Simulation summary

At the r²SCAN level, CsCl-type CaCd (211) shows a γ_surf of 0.77 J/m². According to r²SCAN, the (102) surface of ThBi2 [Pnma] has a γ_surf of 0.74 J/m². According to r²SCAN, the (112) surface of Zr6Mn7 [C2/m] has a γ_surf of 1.88 J/m². According to r²SCAN, the (1-10) surface of Pd13B2 [P-1] has a γ_surf of 1.68 J/m². According to r²SCAN, Co₅Ni₇ (041) [Cmmm] has a γ_surf of 2.45 J/m². At the r2SCAN+rVV10 level, ErBi (100) [Fm-3m] shows a γ_surf of 0.72 J/m². According to r²SCAN, SrSiN₂ (100) [P2₁/c] has a γ_surf of 0.67 J/m². According to r²SCAN, Ti₃NbAl₂ (10-11) [P-3m1] has a γ_surf of 2.34 J/m². At the r²SCAN level, YPtZn (210) [Pnma] shows a γ_surf of 1.16 J/m². According to r2SCAN+rVV10, the (100) surface of Nd6DySe8 [Fm-3m] has a γ_surf of 0.70 J/m². According to r²SCAN, the (10-10) surface of CaTa11N12 [R32] has a γ_surf of 2.54 J/m². According to r²SCAN, the (01-1) surface of La27Ir17Zn [P1] has a γ_surf of 0.76 J/m². At the r²SCAN level, Y₂ThIr (031) [Pnma] shows a γ_surf of 1.07 J/m². At the r²SCAN level, η-carbide-type W₃Fe₃N (110) shows a γ_surf of 2.79 J/m². At the r2SCAN+rVV10 level, the (110) surface of CaSnSe2 [P4/mmm] shows a γ_surf of 0.46 J/m². According to r2SCAN+rVV10, the (110) surface of HfTeO5 [Cc] (remark: may be polar) has a γ_surf of 1.51 J/m².